Calculated properties

Calculations on the (0001) surface of Y2O3 [R-3c] (12.7 Å film) with GGA-PBE yield a γ_surf of 1.4 J/m^2. Experiment gives Y2O3 (cubic, Ia-3) a mean surface energy of 1.66 J/m² (surface enthalpy).

With GGA-PBEsol, we obtain for palladium incorporated on the iridium sublattice in LiIrGa₂ [#139] (25% Pd-doped, under +1.5% (001) epitaxial strain) a lattice constant a of 4.330 Å, a c of 5.933 Å, a mean dopant–neighbour distance over the 14 closest atoms of 2.811 Å and a per-atom volume change ΔV/V0 of 0.673 %.